DFT results

ZrNiAu (I4mm, #107) by DFT (r2SCAN) => theoretical band-gap energy (incl. SOC) 0.00 eV
YbInBr4 (P2/m) by r2SCAN+rVV10 => theoretical band-gap energy (incl. SOC) 0.00 eV
YbSi$_{3}$ (I4/mmm, #139) by DFT (r2SCAN) => theoretical band-gap energy (incl. SOC) 0.00 eV
Cr$_{3}$RhIr$_{2}$ (Imma, #74) by DFT (r2SCAN) => theoretical band-gap energy (incl. SOC) 0.00 eV
UFe5Sn (Pnma) by DFT (r2SCAN) => theoretical band-gap energy (incl. SOC) 0.00 eV
Sn$_{4}$Sb$_{3}$Se (Cmmm, #65) by r2SCAN+rVV10 => theoretical band-gap energy (incl. SOC) 0.00 eV
La$_{4}$PTe$_{2}$S (P2/m, #10) by r2SCAN+rVV10 => theoretical band-gap energy (incl. SOC) 0.00 eV
Ca2PuIr2 (Immm) by DFT (r2SCAN) => theoretical band-gap energy (incl. SOC) 0.00 eV
La$_{3}$Pt$_{4}$Si$_{4}$ (Immm, #71) by DFT (r2SCAN) => theoretical band-gap energy (incl. SOC) 0.00 eV
Nb$_{4}$Rh$_{3}$Ir (Pmmm, #47) by DFT (r2SCAN) => theoretical band-gap energy (incl. SOC) 0.00 eV
PdPt$_{2}$Cu (Imma, #74) by DFT (r2SCAN) => theoretical band-gap energy (incl. SOC) 0.00 eV
AgAu (Pmmn, #59) by DFT (r2SCAN) => theoretical band-gap energy (incl. SOC) 0.00 eV
In8Ga3Sn4 (P-4m2) by DFT (r2SCAN) => theoretical band-gap energy (incl. SOC) 0.00 eV
HfZrAs$_{2}$Te$_{2}$ (Imm2, #44) by hybrid DFT (HSE06) => theoretical band-gap energy (incl. SOC) 0.00 eV
Ag2InSe3 (Fdd2) by hybrid DFT (HSE06) => theoretical band-gap energy (incl. SOC) 0.00 eV
Ni$_{2}$Pt$_{9}$Zn (P4/mmm, #123) by DFT (r2SCAN) => theoretical band-gap energy (incl. SOC) 0.00 eV